DFT results

- amorphous In-Ga-Zn-O (In:Ga:Zn = 10:1:1), O atom (neighbours In at 2.03 Å (which has 5 O), In at 2.03 Å (6 O), In at 2.12 Å (5 O); 3.04 Å from the defect) at interstitial H (charge -1; as H on metal; nearest metals In at 1.7 Å, Zn at 2.2 Å, Ga at 3.0 Å, In at 3.1 Å and In at 3.5 Å): r2SCAN meta-GGA (remark: not checked against measurements; a learned potential made the glass; usually not the lowest form at this charge; includes a lasting rearrangement of the glass; without the cell's charged background, about 0.2 eV higher per unit of positive charge; with the core hole its sign may differ) initial-state O 1s binding-energy shift (relative to its element's mean in the defect-free film) -0.54 eV, initial-state O 1s binding-energy shift (relative to the same atom without the defect) -0.40 eV
- amorphous InGaZnO4, O atom (bonded to 2 In and 2 Zn; 2.98 Å from the defect) at an O vacancy with one H 2.2 Å away (charge -1; as H on metal; the missing O was bonded to 1 In, 1 Ga and 1 Zn; the metals nearest to the vacant site are In at 1.6 Å, Ga at 1.7 Å, Zn at 2.5 Å, Zn at 2.7 Å and Ga at 3.7 Å): r2SCAN meta-GGA (remark: not checked against measurements; a learned potential made the glass; metals trap two of the electrons, and in HSE06 such forms are almost never as stable as charge +1; without the cell's charged background, about 0.2 eV higher per unit of positive charge; with the core hole its sign may differ) initial-state O 1s binding-energy shift (relative to its element's mean in the defect-free film) 0.43 eV, initial-state O 1s binding-energy shift (relative to the same atom without the defect) -0.01 eV
- amorphous In-Ga-Zn-O (In:Ga:Zn = 4:1:1), O atom (bonded to 4 In; to 3 In without the defect; 2.55 Å from the defect) at interstitial H (charge -1; as a hydroxyl; nearest metals Zn at 2.3 Å, In at 2.6 Å, In at 2.6 Å, Zn at 2.9 Å and In at 3.0 Å): r2SCAN meta-GGA (remark: not checked against measurements; a learned potential made the glass; it may ionize in a larger cell; metals trap two of the electrons, and in HSE06 such forms are almost never as stable as charge +1; without the cell's charged background, about 0.2 eV higher per unit of positive charge; with the core hole its sign may differ) initial-state O 1s binding-energy shift (relative to its element's mean in the defect-free film) -0.19 eV, initial-state O 1s binding-energy shift (relative to the same atom without the defect) -0.01 eV
- amorphous In-Ga-Zn-O (In:Ga:Zn = 2:1:3), O atom (bonded to 1 In, 1 Ga and 2 Zn; 2.62 Å from the defect) at interstitial H (charge -1; as H on metal; nearest metals Zn at 1.6 Å, Zn at 1.7 Å, Zn at 2.8 Å, Zn at 2.8 Å and Ga at 3.0 Å): r2SCAN meta-GGA (remark: not checked against measurements; a learned potential made the glass; usually not the lowest form at this charge; without the cell's charged background, about 0.2 eV higher per unit of positive charge; with the core hole its sign may differ) initial-state O 1s binding-energy shift (relative to its element's mean in the defect-free film) 0.04 eV, initial-state O 1s binding-energy shift (relative to the same atom without the defect) -0.28 eV